Simulation summary

| compound | symmetry | system | functional | remark | result |
|---|---|---|---|---|---|
| YHf2Au7 | P4/nmm | (001) surface | RPBE | on (001), next to Au | DFT-RPBE H2O dissociation barrier starting from the gas-phase molecule 1.80 eV; ΔE‡(H2O* dissociation, RPBE) 1.92 eV; RPBE transition-state energy for H2O dissociation 1.80 eV; RPBE dissociative adsorption energy of H2O (adjacent fragments) 1.50 eV |
| Hf16O31Te | P1, triclinic | - | DFT (r2SCAN) | - | net spin moment 0.00 Bohr magnetons per atom |